formula & symmetry & case & method & remark & result \\
\hline
Li$_{6}$Nb$_{2}$O$_{7}$ & P$\bar{1}$, #2 & lithium monovacancy (V$_{\mathrm{Li}}$), Wyckoff 2i, x = 0.26, y = 0.12, z = 0.15, growth conditions giving the defect its lowest formation energy & r2SCAN with HSE06 band edges & further charges may be stable; By its imaginary polar vibration the perfect crystal would distort at 0 K, and these numbers are for the undistorted form & formation energy with Fermi level in mid gap 0.61 eV \\
La$_{2}$Au & Pnma, #62 & (001) slab, La-terminated, with LaAu beneath & r2SCAN & - & surface energy 0.8 J/m² \\
wurtzite GaN & P6$_{3}$mc, #186 & lithium at an interstitial site (Li$_{\mathrm{i}}$) & HSE06 & - & transition level below conduction band (+1/0) 0.03 eV \\
Sr$_{2}$V$_{0.875}$Sn$_{0.125}$O$_{4}$ & I4/mmm, #139 & random alloy & r2SCAN+U & - & volume 14 Å³ per atom \\
ZnC$_{4}$O$_{4}$·2H$_{2}$O & C2/c, #15 & neutral oxygen monovacancy (V$_{\mathrm{O}}$), Wyckoff position 8f (0.11, 0.13, 1.0), in the O-rich limit & r2SCAN & - & defect formation energy 3.5 eV \\
CuGaTeS & Cc, #9 & substitutional vanadium on the copper site, in the growth environment that most promotes this defect & r2SCAN with HSE06 band edges & - & formation energy with Fermi level in mid gap 1.64 eV \\
GaSb & - & O migration by the interstitial mechanism, zinc-blende, charge 0 & RPA+ on r2SCAN's orbitals & - & migration barrier (in all three dimensions) 1.32 eV \\
MgCu2SiTe3S & No. 8 & V_Te defect, site 2a at 0.63 0 0.2 & HSE06 & further charges may be stable & transition level above valence band (+2/+1) 0.18 eV; transition level below conduction band (+2/+1) 1.54 eV; transition level above valence band (+1/0) 0.27 eV; transition level below conduction band (+1/0) 1.45 eV \\